DFT results

We ran r²SCAN on SrPdGa2 [R-3m] and found that its reflectance (450 nm) is 33 %, its reflectance (550 nm) is 48 %, its reflectance (633 nm) is 55 % and its reflectance (650 nm) is 57 %.
We ran r²SCAN on Y3Rh9Sn3As2 [P-62m] and found that its reflectance (450 nm) is 48 %, its reflectance (550 nm) is 50 %, its reflectance (633 nm) is 54 % and its reflectance (650 nm) is 55 %.
When cubic Mg3Cu2Al [#227] is calculated with r²SCAN, the reflectance (450 nm) is 74 %, the reflectance (550 nm) is 79 %, the reflectance (633 nm) is 80 % and the reflectance (650 nm) is 80 %.
We ran r2SCAN+rVV10 on cubic Ag3HfTe4 [#215] and found that its reflectance (450 nm) is 33 %, its reflectance (550 nm) is 22 %, its reflectance (633 nm) is 18 % and its reflectance (650 nm) is 17 %.
We ran r²SCAN on tetragonal ZrTa3Nb4 [#123] and found that its reflectance (450 nm) is 48 %, its reflectance (550 nm) is 43 %, its reflectance (633 nm) is 57 % and its reflectance (650 nm) is 61 %.
We ran r²SCAN on MgTiRuRh [F-43m] and found that its reflectance (450 nm) is 53 %, its reflectance (550 nm) is 51 %, its reflectance (633 nm) is 47 % and its reflectance (650 nm) is 48 %.
When tetragonal YRhAu2 [#123] is calculated with r²SCAN, the reflectance (450 nm) is 59 %, the reflectance (550 nm) is 55 %, the reflectance (633 nm) is 62 % and the reflectance (650 nm) is 63 %.
We ran r²SCAN on orthorhombic BaPdAl [#57] and found that its reflectance (450 nm) is 49 %, its reflectance (550 nm) is 59 %, its reflectance (633 nm) is 60 % and its reflectance (650 nm) is 60 %.
When hexagonal ordered Rb0.5Na0.5In2 [#191] is calculated with r²SCAN, the reflectance (450 nm) is 63 %, the reflectance (550 nm) is 64 %, the reflectance (633 nm) is 61 % and the reflectance (650 nm) is 59 %.
We ran r²SCAN on ZrRuAl5 [P4/mmm] and found that its reflectance (450 nm) is 43 %, its reflectance (550 nm) is 48 %, its reflectance (633 nm) is 54 % and its reflectance (650 nm) is 53 %.
When rhombohedral InGe6Se8 [#148] is calculated with r2SCAN+rVV10, the reflectance (450 nm) is 38 %, the reflectance (550 nm) is 38 %, the reflectance (633 nm) is 37 % and the reflectance (650 nm) is 37 %.
When cubic Mn2VAl [#225] is calculated with r²SCAN, the reflectance (450 nm) is 52 %, the reflectance (550 nm) is 47 %, the reflectance (633 nm) is 45 % and the reflectance (650 nm) is 46 %.
We ran r²SCAN on monoclinic Rh4Pt3Cu [#12] and found that its reflectance (450 nm) is 73 %, its reflectance (550 nm) is 77 %, its reflectance (633 nm) is 79 % and its reflectance (650 nm) is 79 %.
We ran r²SCAN on tetragonal Ca2ZnIn [#123] and found that its reflectance (450 nm) is 57 %, its reflectance (550 nm) is 53 %, its reflectance (633 nm) is 60 % and its reflectance (650 nm) is 61 %.
We ran r²SCAN on monoclinic Sc3Zr2N4 [#12] and found that its reflectance (450 nm) is 36 %, its reflectance (550 nm) is 47 %, its reflectance (633 nm) is 48 % and its reflectance (650 nm) is 49 %.
We ran r²SCAN on monoclinic Y2NiGa3 [#8] and found that its reflectance (450 nm) is 48 %, its reflectance (550 nm) is 48 %, its reflectance (633 nm) is 52 % and its reflectance (650 nm) is 52 %.